Computed values

| compound | symmetry | case | method | result |
|---|---|---|---|---|
| Tb6DyTe8 | #225 | - | r2SCAN+rVV10 | formation energy from the elements -1.63 eV atom⁻¹ |
| Pr12Ni6Sb | #204 | - | r²SCAN | width of the hyperbolic energy window 0.00 eV; chroma in the L*a*b* color space 1; L* 77.2; a* value 0.00; color coordinate b* -1; minimum plasma frequency over polarization directions 1.93 eV |
| Zr4NiCu | #97 | (112) surface plane, spin-unpolarized | r²SCAN | WF 3.65 eV |
| Zr6MnBi2 | #189 | - | r²SCAN | volumetric mass density 8.30 g/cm³; energy above the convex hull of competing phases -25 meV/atom; E_coh per atom 5.00 eV atom⁻¹; N(E_F) 0.55 per eV per atom |